First-principles data

- clean tungsten (110) surface, reaction MoF6 → MoF5* + F* at a full inhibitor layer of acetylacetone (enol) (bound by Hacac → C5H7O2* + ½ H2; 2.7 per nm²), surface cell area 1.48 nm², p = 10 Pa: transition-state theory on rev-vdW-DF2//r2SCAN+rVV10 (remark: not checked against measurements; each molecule is taken to wait as the bound ion; from a constrained structure, not a true saddle; the adsorbed precursor is ionized, so this holds only at about one per cell; the inhibitors move aside, over an unknown barrier; the product can fall back, so it assumes a further step that takes 1 s; the rate leaves out the wait in a deeper state, so may be far too fast; the top may be a constrained point on the way into the layer; with estimated vibrations) log10 of the net rate per site in s⁻¹, ignoring competing reactions (250 °C) 1.6, log10 of the net rate per site in s⁻¹, ignoring competing reactions (400 °C) 0.0, log10 of the net rate per site in s⁻¹, ignoring competing reactions (550 °C) -2.3